Sc6Fe2Hg (Immm, No. 71) by r2SCAN, with a core hole => average Sc 2p3/2 binding energy (core-hole method) 398.22 eV, span of 2p3/2 XPS binding energies over all scandium sites 0.23 eV